Computed values

clean Ru(0001) surface, reaction HfCp(NMe2)3 → Hf(C5H5)(NMe2)2* + NMe2* (HfCp(NMe2)3 = (cyclopentadienyl)tris(dimethylamido)hafnium) at a full inhibitor layer of ethanol (bound by EtOH → C2H5O* + ½ H2; 5.7 per nm²), less one molecule per cell,, in-plane cell area 1.57 nm²
functional: r2SCAN+rVV10
remark: an unconfirmed saddle; the inhibitors move aside, over an unknown barrier
Hf–N distance between the reacting atoms in the transition state: 2.40 angstrom
N–Ru distance between the reacting atoms in the transition state: 3.05 angstrom

Cs adatom on free-standing 1H-MoS2 monolayer with a θ = 21.8° 5-7 tilt GB featuring Mo-Mo bonds, initial adsorption site, periodic layer of 120 atoms per supercell
functional: HSE06+rVV10 on r2SCAN+rVV10 geometries
remark: the cell has a second, opposite boundary
E_HOMO − E_vac (atom side): -5.15 eV
ε_LUMO relative to E_vac on the atom's side: -4.47 eV

threefold-coordinated N with a dangling bond (bonded to three Ga) near the Al2O3/Al0.25Ga0.75N(0001) interface, 1.0 Å into the Al0.25Ga0.75N from interface 2, the N face, (000-1), of Al0.25Ga0.75N against Al2O3, total charge 0, reaction: N• + H2 → N-H + H
functional: LC-ωPBE
remark: one path at one site in one model; a doubtful saddle; no saddle lies above both ends; not checked against measurements
apparent reaction barrier measured from the isolated neutral dangling bond and gaseous H2: 0.58 eV

an isolated pair of neutral O and W atoms, lowest electronic state found, head-on collision, by centre-of-mass energy
functional: scalar-relativistic CCSD(T)
remark: not checked against measurements
distance of closest approach at 300 eV: 0.675 angstrom
distance of closest approach at 1000 eV: 0.4769 angstrom
distance of closest approach at 3000 eV: 0.3248 angstrom

hexagonal NbSi2 (space group No. 180), site-exchange disorder, long-range order parameter S = 0.90, with 1 fully ordered and 0 fully disordered
functional: r2SCAN on PBEsol geometries
approximate relative contribution of niobium to the PDOS at EF: 83 %
approximate relative contribution of silicon to the PDOS at EF: 17 %

clean Rh(111) surface, surface Rh atom (bonded to H and 9 Rh; level with the adsorbate-free surface's top heavy atom; one of 4 alike) beside reacted H2Se (split into Se (on Rh) and 2 × H (on Rh)), adsorbate coverage of 1.01 per nm²
functional: r2SCAN on r2SCAN+rVV10 geometries
remark: other products may be lower
initial-state Bader charge of Rh (no core hole): 0.00 e
Q_Bader of Rh (final state, incl. core-hole charge): -0.12 e

two-atom system of uncharged As and Lu in free space, ΔE = E_pair − ΣE_atom, lowest electronic state identified
functional: scalar-relativistic r2SCAN
remark: not checked against measurements
E_int at R = 1.4 Å: 30.18 eV
E_int at R = 1.5 Å: 19.21 eV
E_int at R = 1.6 Å: 11.81 eV
E_int at R = 1.8 Å: 3.161 eV
E_int at R = 2 Å: -0.893 eV
E_int at R = 2.2 Å: -2.474 eV

Mo monovacancy in a freestanding 2H-phase MoS2 monolayer
functional: r2SCAN+rVV10
remark: such values missed their lab check
donor level (+1/0) above Ev: -0.05 eV
donor level (+1/0) below Ec: 1.82 eV
(+1/0) transition level referenced to vacuum: -6.21 eV
acceptor level (0/-1) above Ev: 0.98 eV
acceptor level (0/-1) below Ec: 0.78 eV
(0/-1) transition level referenced to vacuum: -5.18 eV